Relaxed structures from a DFT study of interstitial H in amorphous In-Sn-Zn oxide (In:Sn:Zn = 4:1:1)

They can include metastable forms and reference structures, such as a clean host or a free molecule. Learned potentials proposed many of the starting structures, and made any amorphous part.

A periodic cell (HIn40O90Sn10Zn10, charge -1), relaxed in HSE06:
151
Lattice="12.4089 0 0 0 12.4089 0 0 0 12.4089" pbc="T T T"
O 5.326 10.561 0.098
In 11.451 1.224 0.35
O 8.349 5.738 0.44
O 1.704 2.21 0.594
In 4.973 0.19 0.834
In 0.957 10.831 0.816
O 7.154 0.384 0.874
In 5.448 8.313 0.854
O 11.298 3.367 1.011
In 3.306 3.528 1.139
O 1.628 4.872 1.165
Sn 2.243 7.945 1.226
Zn 8.661 7.563 1.283
O 10.64 7.384 1.526
O 9.96 10.395 1.455
O 2.844 11.678 1.473
O 6.371 3.385 1.688
In 7.608 10.916 1.722
O 0.025 0.036 1.784
O 5.798 6.466 1.792
In 8.068 1.939 1.89
O 10.056 1.183 1.968
O 4.07 1.73 1.992
O 3.843 8.928 2.021
O 7.319 8.859 2.029
O 0.796 9.145 2.018
In 1.908 0.976 2.314
In 7.369 5.103 2.328
O 5.661 11.553 2.692
In 11.195 8.945 2.825
Zn 10.503 11.925 2.81
O 8.981 3.591 2.986
O 2.371 6.808 2.982
In 11.117 2.808 3.075
O 3.597 4.282 3.096
O 8.472 6.583 3.208
In 3.718 10.772 3.16
In 1.454 4.746 3.268
In 4.457 6.214 3.298
O 1.066 2.578 3.522
In 5.28 2.785 3.506
O 8.461 11.499 3.626
O 7.098 1.571 3.819
O 6.031 4.812 4.033
O 11.714 4.578 4.066
O 11.924 7.371 4.075
O 11.415 10.716 4.08
O 2.143 12.277 4.123
In 10.201 6.049 4.189
In 7.436 8.173 4.163
O 9.642 8.591 4.315
O 2.53 9.413 4.433
O 5.29 7.719 4.564
O 10.531 1.712 4.74
In 6.567 11.942 4.664
In 1.452 7.586 4.819
O 4.126 1.921 4.947
Zn 2.179 1.748 4.953
In 8.576 2.686 5.006
In 0.902 10.862 5.101
O 4.75 10.853 5.053
O 1.637 5.455 5.311
In 9.389 10.453 5.254
O 8.981 4.736 5.524
O 7.361 9.762 5.544
Sn 4.178 9.043 5.625
In 6.64 5.044 5.949
Zn 11.013 8.249 5.93
O 6.617 2.894 6.084
O 0.369 8.998 6.138
In 12.29 4.672 6.196
O 7.719 6.919 6.163
O 0.364 0.131 6.37
O 10.885 6.311 6.397
O 2.953 7.661 6.504
Sn 11.005 1.192 6.648
O 9.793 11.942 6.581
O 6.739 0.044 6.796
In 4.548 2.625 6.794
O 2.414 10.744 6.846
O 2.409 2.115 6.944
O 4.637 4.788 6.935
O 9.262 2.231 7.015
Zn 2.887 5.766 7.135
O 9.691 9.141 7.114
O 12.122 2.841 7.177
Sn 9.136 5.78 7.338
O 5.179 9.212 7.327
In 7.433 8.552 7.438
Sn 2.106 0.138 7.515
Zn 1.54 9.183 7.674
In 7.39 1.883 7.805
O 7.547 4.698 7.879
O 1.129 5.053 7.947
In 5.512 11.207 7.989
O 4.019 0.317 8.147
In 8.989 11.585 8.454
In 1.334 3.014 8.636
O 10.574 4.896 8.563
O 10.872 0.598 8.687
O 5.575 2.645 8.684
O 6.273 7.231 8.824
O 7.438 10.188 8.754
In 5.702 5.069 8.874
O 8.964 7.173 8.857
Zn 10.324 8.635 8.887
In 4.333 8.039 9.005
O 1.097 0.712 9.104
H 10.13 4.329 9.225
O 2.195 8.129 9.195
O 0.611 10.302 9.212
O 3.836 5.965 9.29
O 8.338 0.945 9.5
In 12.273 5.703 9.573
O 10.279 10.435 9.728
O 11.819 7.711 9.847
O 4.549 9.928 9.782
O 6.028 12.19 9.847
Sn 4.65 1.267 9.93
O 2.989 2.489 9.85
Sn 11.963 11.853 9.891
In 10.08 2.191 9.952
O 1.267 4.588 10.608
O 6.865 5.02 10.578
In 7.741 6.901 10.585
Sn 1 8.875 10.583
In 6.462 10.175 10.73
O 12.194 2.196 11.011
In 1.819 1.3 11.158
In 2.993 5.634 11.175
O 3.612 0.197 11.343
Zn 7.46 0.654 11.292
O 11.06 5.564 11.4
Zn 3.682 10.65 11.381
O 10.527 12.309 11.415
O 5.729 1.784 11.54
O 6.507 8.224 11.497
O 0.728 11.971 11.505
O 9.41 8.259 11.617
Sn 9.925 10.342 11.817
O 8.063 10.933 11.807
O 11.822 9.521 11.893
In 6.35 3.689 12.017
O 4.305 4.251 11.958
O 2.218 9.588 11.997
O 0.882 7.318 12.054
Sn 11.239 7.441 12.065
O 8.342 2.717 12.249
Zn 0.465 3.904 12.33
In 9.711 4.253 12.294
O 3.596 7.18 12.385

A periodic cell (HIn40O90Sn10Zn10, charge -1), relaxed in r2SCAN:
151
Lattice="12.4089 0 0 0 12.4089 0 0 0 12.4089" pbc="T T T"
Zn 0.404 4.143 0.035
O 5.317 10.535 0.086
In 11.29 1.234 0.232
O 1.578 2.29 0.424
O 8.353 5.689 0.419
In 4.965 0.206 0.768
O 7.143 0.369 0.763
In 5.455 8.297 0.823
In 0.863 10.878 0.774
O 11.387 3.368 1.129
In 3.244 3.573 1.106
O 1.63 4.948 1.27
Zn 8.679 7.508 1.308
Sn 2.251 7.992 1.286
O 2.796 11.703 1.391
O 10.06 10.331 1.481
O 10.658 7.316 1.562
O 6.301 3.355 1.705
In 7.566 10.888 1.684
O 12.35 0.089 1.773
O 5.767 6.42 1.752
O 9.973 1.158 1.904
O 3.976 1.745 1.915
In 8.003 1.902 1.874
O 7.318 8.809 2.021
O 3.872 8.966 2.035
O 0.803 9.214 2.06
In 1.846 1.002 2.216
In 7.356 5.068 2.314
O 5.64 11.596 2.646
In 11.199 8.92 2.831
Zn 10.482 11.914 2.772
O 8.959 3.567 2.957
O 2.396 6.831 3.021
In 11.142 2.739 3.088
O 3.587 4.255 3.112
In 3.694 10.82 3.13
O 8.454 6.542 3.207
In 1.443 4.731 3.33
In 4.462 6.201 3.32
O 1.057 2.531 3.52
In 5.229 2.774 3.486
O 8.454 11.448 3.583
O 7.071 1.529 3.796
O 6.031 4.802 4.033
O 2.125 12.229 4.045
O 11.702 4.544 4.077
O 11.935 7.343 4.126
O 11.387 10.712 4.098
In 10.186 6.029 4.212
In 7.424 8.14 4.167
O 9.641 8.517 4.316
O 2.538 9.399 4.419
O 10.433 1.553 4.648
O 5.292 7.713 4.588
In 6.587 11.927 4.641
Zn 2.174 1.65 4.919
O 4.13 1.824 4.919
In 1.478 7.552 4.863
In 8.566 2.664 4.953
In 0.914 10.776 5.044
O 4.765 10.882 5.046
In 9.404 10.397 5.235
O 1.673 5.429 5.337
O 9.04 4.658 5.544
O 7.376 9.742 5.549
Sn 4.175 9.072 5.648
In 6.664 5.051 5.947
O 6.628 2.872 6.006
Zn 11.031 8.18 5.964
In 12.299 4.659 6.189
O 7.791 6.841 6.18
O 0.38 8.965 6.178
O 0.436 12.399 6.356
Sn 11.073 1.051 6.504
O 10.918 6.261 6.503
O 2.963 7.655 6.541
O 9.793 11.887 6.571
O 6.861 0.033 6.802
In 4.529 2.61 6.751
O 2.421 2.005 6.9
O 12.155 2.72 6.893
O 4.641 4.767 6.903
O 2.538 10.613 6.862
O 9.379 2.212 7.083
O 9.707 9.061 7.117
Zn 2.899 5.772 7.242
O 5.258 9.173 7.314
Sn 9.214 5.594 7.449
In 7.516 8.496 7.435
Sn 2.189 0.014 7.514
In 7.384 1.937 7.749
Zn 1.599 9.086 7.688
O 7.565 4.532 7.881
O 1.13 5.013 7.953
In 5.601 11.175 7.96
O 4.12 0.293 8.084
In 1.323 2.921 8.499
In 8.971 11.659 8.481
O 10.96 0.567 8.604
O 5.58 2.664 8.633
O 10.487 4.513 8.662
O 6.353 7.168 8.781
O 7.485 10.174 8.755
In 5.716 5.02 8.858
O 9.068 7.04 8.913
Zn 10.377 8.555 8.881
In 4.444 8.041 9.025
O 1.193 0.508 9.137
In 10.183 2.479 9.198
O 3.861 5.961 9.241
O 2.288 8.097 9.24
O 0.608 10.213 9.231
O 8.438 1.187 9.467
In 12.135 5.453 9.591
H 0.04 2.84 9.699
O 4.597 9.983 9.735
O 10.253 10.368 9.676
O 3.057 2.465 9.756
O 6.194 12.248 9.816
Sn 4.727 1.252 9.875
O 11.837 7.571 9.888
Sn 11.93 11.764 9.87
O 6.885 4.99 10.551
In 7.793 6.858 10.631
Sn 1.012 8.774 10.588
In 6.499 10.213 10.734
O 1.266 4.699 10.774
In 1.956 1.296 11.079
O 10.812 2.659 11.137
In 2.979 5.753 11.141
O 3.673 0.136 11.269
Zn 7.562 0.975 11.273
O 6.438 8.187 11.4
Zn 3.692 10.582 11.362
O 10.451 12.182 11.371
O 5.678 1.849 11.53
O 11.096 5.476 11.522
O 9.427 8.177 11.639
O 0.544 12.275 11.562
Sn 9.934 10.26 11.831
O 4.259 4.338 11.948
O 11.848 9.508 11.87
O 8.061 10.733 11.949
In 6.28 3.772 12.048
O 2.154 9.676 11.968
O 0.909 7.32 12.149
Sn 11.261 7.371 12.091
O 8.205 2.745 12.249
In 9.745 4.116 12.362
O 3.598 7.299 12.357

A periodic cell (HIn40O90Sn10Zn10, charge -1), relaxed in HSE06:
151
Lattice="12.4089 0 0 0 12.4089 0 0 0 12.4089" pbc="T T T"
Zn 0.397 4.153 0.046
O 5.346 10.551 0.1
In 11.27 1.235 0.23
O 1.581 2.286 0.413
O 8.367 5.674 0.441
In 4.95 0.231 0.76
O 7.12 0.388 0.753
In 5.458 8.278 0.829
In 0.866 10.871 0.758
O 11.367 3.34 1.121
In 3.211 3.579 1.113
O 1.597 4.927 1.315
Zn 8.692 7.508 1.306
Sn 2.257 7.992 1.287
O 2.778 11.71 1.389
O 10.668 7.337 1.55
O 10.125 10.311 1.486
O 12.351 0.089 1.741
O 6.316 3.372 1.702
In 7.479 10.893 1.674
O 5.782 6.422 1.769
O 9.964 1.149 1.912
O 3.966 1.762 1.901
In 8 1.902 1.866
O 7.32 8.811 2.033
O 3.873 8.978 2.008
O 0.813 9.212 2.042
In 1.829 1.001 2.205
In 7.372 5.073 2.325
O 5.598 11.639 2.629
Zn 10.508 11.888 2.731
In 11.217 8.912 2.841
O 8.954 3.555 2.961
O 2.417 6.839 3.017
In 11.123 2.743 3.086
O 3.591 4.266 3.107
In 3.673 10.816 3.111
O 8.473 6.539 3.23
In 4.472 6.192 3.317
In 1.444 4.716 3.354
O 1.065 2.525 3.514
In 5.226 2.787 3.458
O 8.382 11.418 3.574
O 7.06 1.546 3.784
O 6.041 4.798 4.04
O 2.118 12.227 4.031
O 11.693 4.526 4.092
O 11.934 7.326 4.114
O 11.388 10.714 4.103
In 10.195 6.019 4.237
In 7.441 8.143 4.161
O 9.658 8.536 4.332
O 2.537 9.395 4.415
O 5.306 7.702 4.573
In 6.543 11.958 4.613
O 10.424 1.583 4.666
In 1.472 7.556 4.847
Zn 2.191 1.636 4.911
O 4.143 1.866 4.914
In 8.563 2.669 4.948
O 4.773 10.836 4.984
In 0.916 10.786 5.055
In 9.379 10.415 5.219
O 1.646 5.434 5.334
O 9.037 4.651 5.558
Sn 4.186 9.049 5.613
O 7.388 9.696 5.569
In 6.701 5.042 5.941
O 6.663 2.875 6.019
Zn 11.017 8.193 5.968
In 12.293 4.652 6.201
O 7.809 6.83 6.209
O 0.379 8.957 6.157
O 0.419 0.014 6.347
Sn 11.06 1.052 6.508
O 10.909 6.25 6.496
O 2.967 7.65 6.508
O 9.762 11.896 6.567
In 4.546 2.646 6.731
O 6.77 0.028 6.753
O 2.483 10.648 6.826
O 2.442 1.989 6.906
O 12.147 2.718 6.907
O 4.663 4.779 6.91
O 9.373 2.197 7.101
O 9.712 9.07 7.148
Zn 2.898 5.782 7.239
O 5.215 9.197 7.301
In 7.532 8.507 7.428
Sn 2.168 0.022 7.524
Sn 9.217 5.595 7.461
In 7.373 1.861 7.727
Zn 1.588 9.108 7.674
O 7.563 4.561 7.892
O 1.134 4.995 7.955
In 5.598 11.168 7.984
O 4.077 0.224 8.144
In 1.323 2.909 8.49
In 9.018 11.622 8.498
O 10.961 0.544 8.611
O 5.577 2.622 8.593
O 10.492 4.507 8.667
In 5.736 5.059 8.842
O 6.359 7.213 8.787
O 7.489 10.189 8.752
O 9.078 7.019 8.935
Zn 10.379 8.54 8.913
In 4.441 8.063 9.001
O 1.177 0.506 9.138
In 10.171 2.462 9.186
O 3.884 5.987 9.241
O 2.296 8.129 9.225
O 0.593 10.207 9.24
O 8.438 1.152 9.444
In 12.141 5.431 9.606
H 0.07 2.856 9.725
O 10.26 10.36 9.704
O 3.048 2.447 9.752
O 4.638 9.961 9.766
O 6.184 12.247 9.821
Sn 4.718 1.247 9.86
O 11.861 7.548 9.897
Sn 11.936 11.756 9.886
O 6.836 5.033 10.571
In 7.785 6.875 10.62
Sn 1.021 8.77 10.585
O 1.28 4.741 10.795
In 6.524 10.22 10.753
In 1.96 1.287 11.079
O 10.784 2.644 11.122
In 3.012 5.752 11.132
O 3.686 0.151 11.285
Zn 7.539 1.003 11.255
O 6.488 8.206 11.443
Zn 3.715 10.587 11.377
O 10.476 12.16 11.388
O 5.679 1.881 11.486
O 11.111 5.471 11.543
O 9.455 8.175 11.631
O 0.558 12.268 11.552
O 11.86 9.504 11.853
O 2.161 9.679 11.949
Sn 9.95 10.249 11.858
O 4.249 4.345 11.984
O 8.081 10.72 11.984
In 6.269 3.782 12.051
Sn 11.279 7.371 12.091
O 8.197 2.759 12.247
O 0.915 7.338 12.159
In 9.745 4.113 12.353
O 3.596 7.286 12.369

A periodic cell (HIn40O90Sn10Zn10, charge -1), relaxed in r2SCAN:
151
Lattice="12.4089 0 0 0 12.4089 0 0 0 12.4089" pbc="T T T"
O 8.371 2.597 0.128
O 3.515 7.322 0.136
In 11.345 1.274 0.261
O 1.911 2.439 0.445
O 8.075 5.409 0.437
In 5.055 0.087 0.773
In 5.447 8.239 0.76
In 0.882 11.002 0.753
O 7.259 0.327 0.854
In 3.83 3.272 0.908
O 11.309 3.317 0.919
H 0.964 5.899 0.949
O 1.387 5.033 1.058
Zn 8.543 7.393 1.115
Sn 2.221 8.207 1.368
O 2.836 11.714 1.371
O 10.015 10.384 1.528
O 10.655 7.082 1.705
In 7.636 10.817 1.723
O 0.025 0.225 1.798
O 6.237 3.352 1.764
O 5.761 6.404 1.781
O 7.283 8.758 1.948
O 10.035 1.208 2.053
O 4.122 1.591 2.092
In 8.015 1.851 2.129
O 3.915 8.994 2.104
O 0.75 9.382 2.12
In 1.961 1.063 2.209
In 7.267 5.028 2.498
O 5.7 11.507 2.611
O 3.622 4.263 2.837
In 11.126 8.927 2.752
Zn 10.499 11.935 2.812
O 2.32 6.821 2.965
In 11.119 2.739 3.079
O 8.44 6.542 3.116
In 3.694 10.854 3.12
O 8.959 3.643 3.237
In 1.545 4.648 3.191
In 4.428 6.24 3.302
O 1.196 2.536 3.533
In 5.264 2.873 3.64
O 8.456 11.545 3.597
In 10.336 5.996 3.689
O 11.866 4.556 3.782
O 7.079 1.643 4.021
O 2.141 12.234 4.045
In 7.459 8.111 4.119
O 11.351 10.755 4.097
O 11.887 7.389 4.154
O 9.6 8.625 4.222
O 5.934 4.872 4.305
O 2.492 9.363 4.41
O 5.295 7.713 4.57
In 6.552 11.902 4.623
Zn 2.364 1.646 4.896
O 10.524 1.765 4.857
In 1.427 7.556 4.873
O 4.311 1.763 5.008
In 0.875 10.83 4.987
O 4.692 10.883 4.976
O 1.625 5.41 5.21
In 8.678 2.861 5.306
In 9.395 10.471 5.255
O 7.348 9.775 5.452
Sn 4.149 9.068 5.566
O 9.986 4.857 5.682
Zn 11.014 8.228 5.843
O 7.912 6.826 6.033
In 12.149 4.677 6.146
O 0.375 9.063 6.096
O 6.93 3.151 6.426
In 6.421 5.299 6.468
O 0.303 12.289 6.472
O 3.064 7.552 6.557
O 9.595 12.013 6.631
O 6.463 0.051 6.702
Sn 11.024 1.052 6.682
Zn 2.973 5.524 6.711
O 2.446 1.807 6.789
In 5.274 1.829 6.797
O 11.499 6.687 6.983
O 9.722 9.126 7.024
O 2.552 10.581 6.953
O 12.158 2.748 7.212
O 4.542 4.54 7.184
O 5.227 9.202 7.202
O 9.483 2.384 7.34
In 7.485 8.526 7.27
Sn 9.581 5.886 7.438
Sn 2.113 12.383 7.559
O 1.398 4.888 7.733
Zn 1.323 9.262 7.742
O 7.943 4.937 8.027
In 5.456 11.092 8.008
O 4.051 0.285 8.218
O 6.091 6.996 8.213
In 1.598 2.915 8.308
In 8.736 11.847 8.537
O 11.003 4.88 8.577
In 4.162 7.875 8.634
In 7.85 2.941 8.715
O 7.429 10.139 8.663
O 10.884 0.663 8.761
O 5.708 2.436 8.804
O 8.916 7.293 8.831
Zn 10.231 8.755 8.883
In 0.252 6.163 8.974
O 1.171 0.797 9.094
O 1.742 7.927 9.148
In 10.877 2.862 9.165
O 0.611 10.391 9.293
In 4.657 4.284 9.354
O 3.688 6.078 9.539
O 8.169 1.05 9.656
O 4.463 9.659 9.676
O 10.124 10.515 9.743
O 3.161 2.691 9.753
In 7.26 6.495 9.891
O 6.005 11.928 9.93
Sn 4.814 1.083 10.034
O 11.585 7.718 10.034
Sn 11.788 11.822 10.007
O 9.279 3.57 10.228
O 6.588 4.558 10.214
O 1.017 5.088 10.654
Sn 0.772 8.856 10.696
In 6.483 9.946 10.664
O 12.198 2.477 10.827
In 1.86 1.441 11.02
O 3.496 0.095 11.212
Zn 3.662 10.524 11.225
O 6.519 7.901 11.268
In 2.778 5.847 11.393
Zn 8.221 0.743 11.555
O 10.224 12.341 11.551
O 0.493 12.397 11.585
O 5.376 1.911 11.81
O 4.351 4.483 11.794
O 11.885 10.019 11.78
O 9.57 8.176 11.938
Sn 9.895 10.197 11.896
O 8.001 10.64 11.922
O 2.122 9.649 11.978
In 6.591 3.736 12.091
Zn 0.441 3.877 12.122
In 9.696 4.212 12.147
Sn 11.081 6.79 12.072
O 0.678 7.447 12.323
O 5.263 10.378 12.397

A periodic cell (HIn40O90Sn10Zn10, charge -1), relaxed in HSE06:
151
Lattice="12.4089 0 0 0 12.4089 0 0 0 12.4089" pbc="T T T"
O 8.33 2.619 0.116
O 3.49 7.311 0.153
In 11.36 1.272 0.257
O 1.892 2.428 0.431
O 8.085 5.428 0.443
In 0.89 11.003 0.728
In 5.071 0.123 0.755
In 5.431 8.258 0.776
O 7.278 0.321 0.855
O 11.268 3.305 0.891
In 3.734 3.33 0.981
H 1.004 5.891 0.952
O 1.371 5.01 1.102
Zn 8.546 7.404 1.132
Sn 2.201 8.2 1.373
O 2.826 11.732 1.351
O 10.02 10.372 1.541
O 10.641 7.108 1.736
In 7.618 10.814 1.722
O 0.024 0.211 1.769
O 6.24 3.363 1.768
O 5.752 6.421 1.781
O 7.278 8.759 1.972
O 10.033 1.205 2.054
O 4.114 1.616 2.063
In 8.012 1.855 2.109
O 3.888 9.012 2.08
O 0.745 9.389 2.099
In 1.944 1.056 2.193
In 7.265 5.041 2.471
O 5.684 11.522 2.579
In 11.136 8.939 2.78
Zn 10.499 11.926 2.811
O 3.6 4.279 2.89
O 2.324 6.831 2.979
In 11.054 2.767 3.064
In 3.682 10.863 3.091
O 8.942 3.611 3.242
In 1.515 4.657 3.229
O 8.441 6.519 3.154
In 4.429 6.234 3.293
O 1.228 2.544 3.507
In 5.292 2.864 3.632
O 8.439 11.495 3.606
In 10.348 6.028 3.713
O 11.835 4.551 3.765
O 7.072 1.601 3.98
O 2.139 12.225 4.025
In 7.47 8.095 4.133
O 11.353 10.751 4.112
O 11.897 7.398 4.169
O 5.946 4.864 4.268
O 9.615 8.611 4.253
O 2.489 9.366 4.417
O 5.291 7.703 4.548
In 6.544 11.888 4.582
Zn 2.393 1.651 4.859
O 10.532 1.767 4.864
In 1.426 7.571 4.883
O 4.705 10.85 4.92
O 4.337 1.784 5.01
In 0.879 10.837 5.005
O 1.568 5.423 5.234
In 8.702 2.838 5.298
In 9.38 10.453 5.271
Sn 4.159 9.052 5.53
O 7.352 9.728 5.467
O 9.994 4.86 5.703
Zn 11.018 8.229 5.885
O 7.894 6.804 6.058
O 0.38 9.068 6.107
In 12.128 4.686 6.191
O 6.937 3.119 6.342
In 6.461 5.245 6.399
O 3.065 7.566 6.542
O 0.307 12.315 6.457
O 9.625 11.986 6.647
Sn 11.032 1.046 6.688
O 2.432 1.827 6.747
Zn 2.955 5.555 6.718
O 6.474 12.404 6.66
In 5.342 1.768 6.766
O 2.522 10.627 6.948
O 11.462 6.679 7.023
O 9.694 9.108 7.06
O 12.159 2.751 7.222
O 4.579 4.631 7.152
O 5.185 9.219 7.184
O 9.494 2.355 7.34
In 7.484 8.512 7.285
Sn 2.12 0.017 7.533
Sn 9.566 5.848 7.476
O 1.402 4.894 7.765
Zn 1.327 9.29 7.759
O 7.924 4.872 7.992
In 5.455 11.085 8
O 4.079 0.316 8.159
In 1.63 2.919 8.281
O 6.13 7.088 8.287
In 8.749 11.801 8.534
O 11.011 4.856 8.589
In 4.183 7.894 8.631
In 7.894 2.904 8.726
O 7.417 10.131 8.67
O 10.931 0.641 8.774
O 5.751 2.441 8.763
O 8.92 7.222 8.88
Zn 10.206 8.714 8.921
In 0.244 6.152 9.01
O 1.228 0.86 9.063
In 10.92 2.836 9.17
O 1.728 7.924 9.161
In 4.711 4.296 9.27
O 0.582 10.383 9.311
O 3.755 6.085 9.537
O 8.181 1.004 9.636
O 3.213 2.727 9.719
O 4.461 9.663 9.678
O 10.096 10.496 9.768
O 5.978 11.931 9.893
Sn 4.811 1.1 9.993
In 7.231 6.538 9.958
Sn 11.75 11.777 10.045
O 11.587 7.7 10.062
O 9.31 3.516 10.224
O 6.574 4.598 10.245
O 1.048 5.133 10.694
Sn 0.759 8.846 10.703
In 6.465 9.974 10.672
O 12.229 2.493 10.822
In 1.862 1.458 10.996
O 3.484 0.123 11.153
Zn 3.647 10.55 11.219
O 6.511 7.945 11.317
In 2.842 5.842 11.364
Zn 8.222 0.765 11.549
O 0.496 -0.001 11.556
O 10.228 12.335 11.57
O 5.428 1.864 11.757
O 11.873 10.047 11.757
O 4.348 4.455 11.861
Sn 9.886 10.19 11.926
O 7.996 10.612 11.942
O 9.591 8.179 11.956
O 2.11 9.643 11.963
In 6.523 3.712 12.091
Zn 0.432 3.895 12.129
In 9.664 4.213 12.129
Sn 11.083 6.789 12.117
O 0.648 7.469 12.358
O 5.25 10.416 12.391

A periodic cell (In40O90Sn10Zn10), relaxed in r2SCAN:
150
Lattice="12.4089 0 0 0 12.4089 0 0 0 12.4089" pbc="T T T"
O 8.23 2.524 0.139
O 3.611 7.312 0.19
In 11.45 1.283 0.277
O 8.15 5.435 0.413
O 1.72 2.186 0.452
Zn 8.082 7.413 0.571
In 5.033 0.104 0.818
In 5.382 8.313 0.796
In 0.929 10.927 0.783
O 7.252 0.292 0.947
O 11.284 3.439 0.895
O 1.769 4.814 0.988
In 3.422 3.408 1.051
Sn 2.254 8.123 1.428
O 2.862 11.717 1.399
O 9.983 10.427 1.538
O 11.029 7.065 1.745
In 7.638 10.808 1.729
O 0.005 0.111 1.81
O 6.307 3.345 1.84
O 5.829 6.416 1.78
O 7.244 8.771 1.87
O 10.086 1.288 2.035
O 4.064 1.675 2.051
In 8.008 1.813 2.196
O 3.892 9.038 2.156
O 0.798 9.344 2.192
In 1.914 1.009 2.259
In 7.342 5.033 2.501
O 5.641 11.505 2.658
In 11.134 8.991 2.808
Zn 10.488 11.984 2.785
O 3.601 4.252 3.049
O 2.361 6.817 3.037
In 11.091 2.8 3.126
In 1.477 4.748 3.129
O 8.527 6.531 3.092
In 3.666 10.883 3.196
O 8.944 3.596 3.271
In 4.496 6.163 3.306
O 1.132 2.575 3.476
In 5.251 2.865 3.633
O 8.446 11.604 3.583
O 11.839 4.623 3.747
In 10.359 6.081 3.787
In 7.508 8.102 4.008
O 7.043 1.62 4.095
O 9.554 8.694 4.132
O 11.313 10.801 4.102
O 2.134 12.277 4.121
O 5.992 4.861 4.329
O 11.867 7.492 4.28
O 5.384 7.674 4.501
O 2.51 9.395 4.482
In 6.533 11.906 4.636
Zn 2.328 1.835 4.868
O 10.492 1.796 4.898
In 1.443 7.565 4.934
In 0.815 10.874 4.937
O 4.269 1.772 5.028
O 4.673 10.885 5.092
O 1.552 5.4 5.215
In 9.349 10.502 5.235
In 8.634 2.885 5.341
O 7.287 9.781 5.365
Sn 4.23 8.964 5.474
O 10.007 4.919 5.722
O 7.907 6.833 6.047
Zn 11.099 8.298 5.972
O 0.448 9.162 6.132
In 12.135 4.686 6.231
O 6.905 3.199 6.47
In 6.404 5.312 6.495
O 3.128 7.475 6.482
O 0.209 12.259 6.495
Zn 2.95 5.416 6.633
O 9.424 12.06 6.642
Sn 10.901 1.072 6.734
O 6.387 0.016 6.776
O 2.27 1.978 6.76
In 5.216 1.961 6.816
O 9.664 9.136 6.893
O 11.543 6.737 7.066
O 4.511 4.498 7.23
In 7.361 8.536 7.177
O 5.22 9.132 7.179
O 2.718 10.713 7.207
O 12.096 2.755 7.286
O 9.38 2.424 7.373
Sn 2.013 0.13 7.469
Sn 9.593 5.966 7.469
O 1.393 4.929 7.752
Zn 1.371 9.386 7.759
In 4.902 11.054 7.82
O 3.959 0.512 8.117
O 7.947 5.003 8.091
O 6.035 6.941 8.21
In 7.991 12.093 8.233
In 1.528 2.996 8.437
O 10.993 4.886 8.565
In 4.09 7.761 8.623
O 7.706 9.978 8.72
O 10.802 0.752 8.764
O 5.687 2.469 8.832
In 7.818 3.047 8.836
Zn 9.69 9.12 8.815
O 8.938 7.331 8.865
In 0.234 6.153 9.031
O 1.092 0.785 9.093
O 1.772 7.949 9.066
In 10.861 2.889 9.213
O 0.636 10.416 9.322
In 4.579 4.263 9.446
O 5.983 11.812 9.537
O 8.063 1.121 9.699
O 3.659 6.062 9.716
O 4.482 9.554 9.651
O 3.108 2.65 9.803
In 7.27 6.428 9.844
O 10.368 10.45 9.923
Sn 11.783 11.916 9.885
Sn 4.852 1.017 9.963
O 9.319 3.69 10.291
O 6.554 4.515 10.288
O 11.717 7.594 10.278
O 1.005 4.949 10.615
Sn 0.896 8.898 10.633
In 6.525 9.913 10.565
O 12.169 2.388 10.876
In 1.862 1.294 11.017
O 3.51 12.404 11.065
Zn 3.711 10.465 11.192
O 6.708 7.858 11.361
Zn 8.202 0.675 11.589
In 2.683 5.805 11.568
O 0.455 12.199 11.554
O 10.227 12.403 11.601
O 5.495 1.665 11.735
O 7.994 10.732 11.837
O 4.311 4.312 11.866
Sn 9.913 10.333 11.909
O 9.524 8.26 11.973
O 2.169 9.666 11.967
In 6.377 3.588 12.146
O 11.879 9.586 12.094
Zn 0.475 3.876 12.174
In 9.568 4.046 12.269
O 0.984 7.359 12.307
Sn 11.348 7.525 12.294
O 5.314 10.387 12.33
